DFT results

r²SCAN gives Sn-119 Mossbauer data on F6 Ni1 Sn1 (space group C2/m) a δ(Sn) relative to CaSnO₃ or SnO₂ of -0.35 mm/s, a tin quadrupole splitting Δ of 0.04 mm/s, a zz component of the Sn electric-field-gradient tensor in its principal axis system of -0.42 ×10²¹ V/m² and a tin electric field gradient (EFG) asymmetry parameter of 0.90.

r²SCAN+rVV10 gives Sn-119 Mossbauer data on Na3 Se6 Sn2 Ta1 (space group C2/m) a δ(Sn) relative to CaSnO₃ or SnO₂ of 3.55 mm/s, a tin quadrupole splitting Δ of -0.11 mm/s, a zz component of the Sn electric-field-gradient tensor in its principal axis system of 1.27 ×10²¹ V/m² and a tin electric field gradient (EFG) asymmetry parameter of 0.30.